{"formula": "In₈AlGaP₆Sb₄", "sg": "C2", "xc": "r²SCAN+rVV10", "remark": "doubtful: it includes the strain energy of another functional's geometry", "mixing energy relative to In₄AlP₃Sb₂ and In₄GaP₃Sb₂ in the Imm2 structure [meV per atom]": 0.326}